When ordered Y-for-Al substitution (1 per 4 Al sites) in aluminum nitride (space group P6₃mc, #186) (wurtzite-type, uncharged Al₃YN₄ cell in space group P3m1 with full (0001) monolayers of Y) is calculated with DFT-r2SCAN, the average cell edge a reduced to the host unit cell is 3.248 Å, the average c-axis length normalized to the host unit cell is 5.309 Å and the solute-induced change in volume ΔV per atom of yttrium, referenced to the pure matrix is 13.9 Å3. When ordered Sc-for-Ga substitution (1 per 2 Ga sites) in gallium(III) nitride (space group P6₃mc, #186) (wurtzite-type, uncharged GaScN₂ cell in space group P3m1 with full (0001) monolayers of Sc) is calculated with RPBE, the average cell edge a reduced to the host unit cell is 3.413 Å and the average c-axis length normalized to the host unit cell is 5.355 Å. We ran RPBE on ordered Ga-for-In substitution (1 per 8 In sites) in indium(III) phosphide (space group F-43m, #216) (neutral In₇GaP₈ supercell, space group F-43m) and found that its average cell edge a reduced to the host unit cell is 5.961 Å. We ran DFT-r2SCAN on ordered Al-for-Si substitution (1 per 16 Si sites) in silicon (space group Fd-3m, #227) (neutral Si₁₅Al supercell, space group F-43m) and found that its average cell edge a reduced to the host unit cell is 5.472 Å and its solute-induced change in volume ΔV per atom of aluminum, referenced to the pure matrix is 5.6 Å3. When an ordered alloy with Zn on 1 of 8 Ga sites in GaAs (space group F-43m) (neutral Ga7ZnAs8 cell of symmetry F-43m) is calculated with DFT-r2SCAN, the average cell edge a reduced to the host unit cell is 5.662 Å and the solute-induced change in volume ΔV per atom of zinc, referenced to the pure matrix is -1.6 Å3. When ordered B-for-Ge substitution (1 per 16 Ge sites) in germanium (space group Fd-3m, #227) (neutral Ge₁₅B supercell, space group F-43m) is calculated with DFT-PBEsol, the average cell edge a reduced to the host unit cell is 5.558 Å.